First-principles data

rock salt scandium nitride (#225), neutral Sc vacancy defect, 32-atom cell / DFT (r2SCAN) / density of states within about 0.4 eV of the Fermi energy: 0.257 states/eV per atom
NiAs-type zirconium monotelluride(11-20) surface (#194), 7.5 Å film / DFT-PBEsol / density of states within about 0.4 eV of the Fermi energy: 0.703 states/eV per atom
AsB6Ga (#5), neutral B vacancy defect (site 11 of 12), 32-atom cell / DFT-PBE / density of states within about 0.4 eV of the Fermi energy: 0.120 states/eV per atom
CuHf2Sb3 (#115) / DFT-PBE / density of states within about 0.4 eV of the Fermi energy: 0.531 states/eV per atom